DFT results

Calculations on monoclinic C₆H₈N₄S (space group C2/c) with r2SCAN+rVV10 yield a distance to the next valence band of 0.00 eV.

With r2SCAN, we obtain for monoclinic PmNd₂Li₃Se₆ (space group C2/m) a distance to the next valence band of 0.17 eV.

With r2SCAN+rVV10, we obtain for C2H2BrN3 (space group Pbca) a distance to the next valence band of 0.00 eV.

With r2SCAN+rVV10, we obtain for Hg2GeS (space group R3m) a distance to the next valence band of 0.73 eV.